Simulation summary

When a surface O atom (bonded to 2 Ga, and to Si of the adsorbate; 0.1 Å above the adsorbate-free surface's top heavy atom) beside reacted SiCl4 (split into Cl2Si (on O) and 2 × Cl (on Ga)) on clean β-Ga2O3(010) surface (0.73 nm⁻² coverage) is calculated with r2SCAN on r2SCAN+rVV10 geometries (remark: the surface is metastable, as it has a lower form; other products may be lower), the ground-state Bader charge of O is -1.46 e and the Bader charge of O with the core hole (hole charge included) is -0.88 e.
When Si-Si bond scission of SiH3-SiH3 by water in aqueous solution (silicon cluster model) (associative pathway in pure water, 4 extra explicit H2O) is calculated with ωB97M-V/SMD//B3LYP-D4 (remark: this method missed its lab check; in ωB97M-V/SMD it lies below a neighboring minimum, so is no barrier from that side), the Gibbs free energy of the first transition state (Si-O bond formation and 2 H transfers) relative to the separated reactants at 25 °C is 115.4 kJ/mol.
We ran rev-vdW-DF2 on the reaction CoCl2* → CoCl* + Cl* on Al/Co-terminated CoAl(110) precovered with 6.6 CH3 per nm² (0.91 nm² cell) (remark: this method puts whole depositions too far uphill; the layer rearranges into a higher form than its reference, and a lower one may exist) and found that its ΔE_rxn (species adsorbed separately) is -0.23 eV.
We ran DD-r2SCAN on vanadium (V, which isn't a vacancy) on Al's site in zinc-blende AlAs (F-43m) (in its lowest form at each charge) (remark: not checked against measurements) and found that its minimum principal component of the elastic dipole tensor, charge state -1, Fermi level at the valence band maximum (positive for expansion) is 2.0 eV, its intermediate principal double-force moment of the defect (elastic dipole, positive = expansive), charge -1, Fermi level at the top of the valence band is 2.0 eV and its largest eigenvalue of the defect force-dipole tensor at charge -1, with the Fermi level at the valence band edge (positive when the defect expands the lattice) is 5.0 eV.
When a P atom occupying a Si lattice site next to a P atom occupying a Si lattice site in low quartz (SiO2) (overall spin moment 1 μB when the defect charge is +1, 0 μB when it is 0) is calculated with DFT (r2SCAN) (remark: one charge is never the lowest (negative U); one vibration describes it poorly; from an extrapolated curve; such barriers missed their lab check, and real ones can be far lower), the classical activation energy for electron capture at charge +1, from the CC diagram is 0.26 eV.
When gas-phase ligand exchange between IrF6 and Al(N(CH3)2)3 to form Ir(N(CH3)2)F5 and Al(N(CH3)2)2F is calculated with ωB97M-V on a saddle from the learned potential OrbMol-v2 (remark: not checked against measurements; DFT didn't confirm this saddle; strong spin-orbit coupling is left out), the transition-state electronic energy relative to the separated reactants (quartet path, step 1 of 2) is -322.5 kJ/mol and the transition-state electronic energy relative to the separated reactants (quartet path, step 2 of 2) is -311.8 kJ/mol.
We ran r2SCAN+rVV10 on Ca-doped polar orthorhombic HfO2 (Pca2₁) with Ca on 6.25% of cation sites and charge-compensating vacancies on 3.12% of O sites (0% biaxially strained (001) film, disorder represented by a single Hf30Ca2O62 SQS, concerted polarization flip along the tetragonal pathway) (remark: not checked against measurements; the tetragonal structure is distorted) and found that its switching barrier Eb is 60.6 meV per formula unit, its energy of the polarization-reversed state with respect to the starting state, for a fixed dopant arrangement is 42.5 meV per formula unit and its c-axis spontaneous polarization, half the polarization change on switching is 44.5 μC/cm².
We ran DD-PBE0 on r2SCAN geometries on interstitial W in a-C:H (36 at.% H) (midgap Fermi level) (remark: not checked against measurements; the glass is a bond-switching model; no lower charge was tried; an electronic state is unsure) and found that its q of the most stable charge state is 0.00 e.